Calculated properties

We ran r²SCAN with HSE06 band edges on a PtGa2 contact on Ge(100) (remark: this method failed a lab check: a barrier's change between two nitrides or other such compounds on Si or Ge) and found that its electron barrier is 0.704 eV and its hole barrier is -0.0513 eV. When Pt(111) on Y2SiO5(−111) (X2 oxyorthosilicate structure) is calculated with r²SCAN+rVV10 with HSE06 band edges, the electron barrier is 3.90 eV. When Fm-3m Ag(100) on P42/mnm ZnSb2O6(100) is calculated with r²SCAN+rVV10 with HSE06 band edges (remark: this method failed a lab check: a barrier's change between two metals on one substrate), the electron barrier is -0.116 eV and the hole barrier is 2.93 eV. When RuAl(110) on MgAl2O4(001) (spinel structure) is calculated with r²SCAN+rVV10 with HSE06 band edges, the electron barrier is 3.11 eV. When the I41md NbAs(001)/Cmc21 Bi2GeO5(100) interface is calculated with r²SCAN+rVV10 with HSE06 band edges (remark: this method failed a lab check: a barrier's change between two metals on one substrate), the electron barrier is 0.958 eV and the hole barrier is 2.57 eV. When the Re(0001)–TiO2-terminated SrTiO3(001) interface is calculated with r²SCAN+rVV10 with HSE06 band edges, the electron barrier is 0.288 eV. We ran r²SCAN+rVV10 with HSE06 band edges on the Mo(110)–Mg2SiO4(100) interface and found that its electron barrier is 2.77 eV. We ran r²SCAN with HSE06 band edges on a Ti5Si3 contact on Ga2AsSb(110) (remark: this method failed a lab check: a barrier's change between two contacts on one III–V crystal; this method failed a lab check: a barrier's change between two nitrides or other such compounds on Si or Ge) and found that its electron barrier is 0.0709 eV and its hole barrier is 0.341 eV. We ran r²SCAN+rVV10 with HSE06 band edges on the P63/mmc Ti(10-10)/P42/m La2Pd2O5(110) interface (remark: this method failed a lab check: a barrier's change between two metals on one substrate) and found that its electron barrier is 1.10 eV and its hole barrier is 1.76 eV. When a CoSi contact on BeTe(110) is calculated with r²SCAN with HSE06 band edges (remark: this method failed a lab check: a barrier's change between two contacts on one III–V crystal; this method failed a lab check: a barrier's change between two nitrides or other such compounds on Si or Ge), the electron barrier is 1.70 eV and the hole barrier is 0.709 eV. When the Fm-3m Pt(100)/Pm-3m SrTiO3(100) interface, fit 4 is calculated with r²SCAN+rVV10 with HSE06 band edges (remark: this method failed a lab check: a barrier's change between two metals on one substrate), the electron barrier is 0.883 eV and the hole barrier is 2.45 eV. Experiment gives Pt on SrTiO3 a Schottky barrier for electrons of 0.6 eV (n-type, in air). We ran r²SCAN+rVV10 with HSE06 band edges on the P6/mmm YCu5(0001)/Fm-3m Li2O(111) interface (remark: this method failed a lab check: a barrier's change between two metals on one substrate) and found that its electron barrier is 3.34 eV and its hole barrier is 3.33 eV.